{"compound": "ordered Cd0.4Hg0.6S", "space_group": "R3m", "method": "HSE06", "lattice constant a [Å]": 4.184, "lattice constant c [Å]": 51.18, "crystal density [g/cm^3]": 6.336, "mean NN distance [Å]": 2.559, "minimum first-shell distance around Hg [Å]": 2.564, "maximum first-shell bond length around mercury [Å]": 2.569}
{"compound": "Cd2CaO3", "space_group": "Cmmm", "method": "HSE06", "theoretical lowest direct bandgap [eV]": 2.023}
{"compound": "CuTiZr", "space_group": "P4/nmm", "method": "SevenNet-l3i5 (machine-learned potential)", "formation energy from the elements [eV/atom]": -0.16}
{"compound": "MgCd3S2Te2", "space_group": "R3m", "method": "r2SCAN+rVV10", "formation energy from the elements [eV/atom]": -0.78}